Simulation summary

At the r2SCAN with a full core hole level, an O atom (neighbours Ga at 1.88 Å (which has 4 O), Zn at 2.04 Å (4 O), In at 2.11 Å (5 O), Zn at 2.37 Å (4 O); 2.05 Å from the defect) at an O vacancy (charge +2; the missing O was bonded to 2 In and 2 Zn; nearest metals Zn at 2.1 Å, In at 2.3 Å, In at 2.4 Å, Zn at 2.6 Å and Ga at 3.2 Å) in amorphous InGaZnO₄ (1 eV broadening, energy scale calibrated to ZnO's measured peak) (remark: such values missed their lab check; a learned potential made the glass) shows an O K-edge absorption onset at a cross section of 0.25 Mb of 531.97 eV, an O K-edge XAS centroid (528–548 eV) of 538.35 eV, an O K-edge XAS peak position (1st of 2 peaks) of 534.0 eV and a photon energy of O K-edge absorption peak 2 of 2 of 538.1 eV.